HSE06+SOC gives monoclinic PdTa2S6 (space group #12) an intrinsic Seebeck coefficient at 300 K of 90 μV/K, an intrinsic Seebeck coefficient at 600 K of 50 μV/K and an intrinsic Seebeck coefficient at 900 K of 33 μV/K.